[PBEsol ΔSCF on r2SCAN+rVV10 geometries] HfO2(-111) (monoclinic, hydroxylated, 2.3 terminal OH + 2.3 bridging OH + 2.3 H2O per nm²), F atom (bonded to 2 Hf of the surface; accepting an H bond from O) of reacted hexafluorobutadiene (split into F (on Hf) and C4F5 (on O)), 0.76 nm⁻² coverage (remark: its lab check passed, but had no case like this; other products may be lower): F 1s binding energy (referenced to the vacuum level of the adsorbate-free surface, calibrated to one measured line) = 689.66 eV